Simulation summary

triclinic C5H6N2O5 [P-1], (001) in-plane biaxial strain of -1.2% | rVV10 | orientationally averaged effective hole mass (harmonic average) 2.233 mₑ | strain energy E_s 0.314 meV atom⁻¹ | mean in-plane stress (negative in compression) -0.435 GPa
rhombohedral C1 Cl6 O1 Tl4 [R3m] | rev-vdW-DF2 | orientationally averaged effective hole mass (harmonic average) 1.107 mₑ
tetragonal C2 Hg1 N2 [I-42d] | rev-vdW-DF2 (remark: doubtful: it relaxed to a cell whose proportions differ from the given one's by over 8%) | orientationally averaged effective hole mass (harmonic average) 2.137 mₑ
C6H2Cl2O4 [P21/c], +2% biaxial strain in the (001) plane | rVV10 | orientationally averaged effective hole mass (harmonic average) 2.909 mₑ | strain energy E_s 0.863 meV atom⁻¹ | mean in-plane stress (negative in compression) 0.537 GPa
hexagonal Cl1 H1 O1 Sr1 [P63mc] | r2SCAN meta-GGA (remark: doubtful) | orientationally averaged effective hole mass (harmonic average) 4.574 mₑ
orthorhombic Ge1 S4 Zn3 [Pmm2] | AM05 | orientationally averaged effective hole mass (harmonic average) 0.808 mₑ
trigonal Cd1 Ge1 In2 O5 [P3m1] | r2SCAN+rVV10 | orientationally averaged effective hole mass (harmonic average) 1.684 mₑ
tetragonal Cd2 Cu1 Ga1 S4 [I-42m], -0.5% uniaxial deformation along [001] | DFT (PBEsol) | orientationally averaged effective hole mass (harmonic average) 0.391 mₑ | strain energy E_s 0.084 meV atom⁻¹ | tension-positive uniaxial stress -0.216 GPa
Cs2HI [P4/mbm], -0.5% biaxial strain in the (001) plane | r2SCAN meta-GGA | orientationally averaged effective hole mass (harmonic average) 3.178 mₑ | strain energy E_s 0.201 meV atom⁻¹ | mean in-plane stress (negative in compression) -0.114 GPa
ZrPt2S2Se4 [Cm] | TASK | orientationally averaged effective hole mass (harmonic average) 1.272 mₑ
BaSrScFeO6 [F-43m] | DFT (PBEsol) (remark: not the ground state; doubtful: the gap is so narrow that the bands may be inverted) | orientationally averaged effective hole mass (harmonic average) 1.183 mₑ
tetragonal Ag1 Au1 Cl6 Cs2 [I4/mmm], +2.4% uniaxial deformation along [001] | DFT (PBEsol) | orientationally averaged effective hole mass (harmonic average) 0.334 mₑ | strain energy E_s 1.176 meV atom⁻¹ | tension-positive uniaxial stress 0.626 GPa
wurtzite beryllia [P63mc], -1.2% uniaxial deformation along [1-100] | r2SCAN+rVV10 | orientationally averaged effective hole mass (harmonic average) 1.179 mₑ | strain energy E_s 1.410 meV atom⁻¹ | tension-positive uniaxial stress -5.047 GPa
triclinic C2H18CdN2O12S2 [P-1], pressure: 1.5 GPa | DFT-LDA | orientationally averaged effective hole mass (harmonic average) 3.871 mₑ
monoclinic Ba2BiTaO6 | HSE06 hybrid DFT (remark: doubtful) | orientationally averaged effective hole mass (harmonic average) 0.394 mₑ
trigonal Ni1 Pt2 Si3 Ti3 [P3m1], +2% axial strain along [11-20] at fixed cross-section | LAK | orientationally averaged effective hole mass (harmonic average) 0.875 mₑ